Crystal & Case & Functional & Remark & ⁶⁷Zn NQCC (C_Q) [MHz] \\
\hline
amorphous InGaZnO4 of low density (5.24 g/cm³) & Zn atom (bonded to 5 O; 3.54 Å from the defect) at an O vacancy holding two H (charge 0; as two H on metals; the missing O was bonded to 2 Ga and 2 Zn; nearest metals Ga at 1.8 Å, Zn at 2.1 Å, Ga at 2.7 Å, Zn at 2.7 Å and Zn at 3.6 Å) & HSE06 on r2SCAN geometries & such values missed their lab check; a learned potential made the glass; includes a lasting rearrangement of the glass & 20.3 \\